DFT results

Calculations on the (111) surface of NaPt8 (No. 12) with r2SCAN meta-GGA yield a surface formation energy of 1.44 J m⁻². With r2SCAN+rVV10, we obtain for In2Se (No. 194) a density of 6.23 g cm⁻³, a formation energy with respect to competing phases of 74 meV per atom, an energy of cohesion of 3.03 eV/atom and a density of states at the Fermi energy of 0.29 per eV per atom. Experimentally, In2Se (phase not stated) has a density of 6.17 g/cm³. Calculations on Cu12Cd6Sb2Si5Te11S12 (P1) with r2SCANh yield a calculated E_gap of 0.32 eV. With r2SCAN+rVV10, we obtain for Li2Mg2Hg3Al2S9 (Cm) a formation energy from the elements of -1.07 eV/atom. Calculations on Na8GdGa6Ge5O24(CH4)(BH4) (No. 3) with r2SCAN meta-GGA yield a density of 3.22 g cm⁻³, a formation energy with respect to competing phases of 89 meV per atom and an energy of cohesion of 4.48 eV/atom. Calculations on LaBiO3 (No. 12) with r2SCAN+U yield a modulus of rigidity (G) of 29 GPa and a modulus of elasticity of 72 GPa. Calculations on CrB-type CaSi with r2SCAN meta-GGA yield a calculated E_gap of 0.00 eV. With HSE06 hybrid DFT, we obtain for Cd3SiO4F2 (No. 36) a net magnetization of 0.00 μB/atom. With r2SCAN+rVV10, we obtain for Ag2SiTe2Se (Cmc21) a formation energy from the elements of -0.12 eV/atom. Calculations on ZnP3Cl2 (No. 3) with r2SCAN meta-GGA yield a formation energy from the elements of -0.66 eV/atom. With r2SCAN meta-GGA, we obtain for ThPa3V5Si3O28 (No. 1) (element: O) a surface V_O formation energy of 3.49 eV. Calculations on Li3TlTiSe4 (No. 62) with r2SCAN+rVV10 yield a density of 4.23 g cm⁻³, a formation energy with respect to competing phases of 38 meV per atom and an energy of cohesion of 3.73 eV/atom. Calculations on the (001) surface of La18OTe35 (No. 6) with RPBE yield a RPBE molecular adsorption energy of NH3 of -0.76 eV. With r2SCAN+rVV10, we obtain for MgIn10SnTe12Se6 (P1) a formation energy from the elements of -0.49 eV/atom. Calculations on Ni6As7 (No. 187) with r2SCAN meta-GGA yield a net magnetization of 0.00 μB/atom. With r2SCAN meta-GGA, we obtain for the (131) surface of Pt8Al (No. 65) a surface formation energy of 1.90 J m⁻².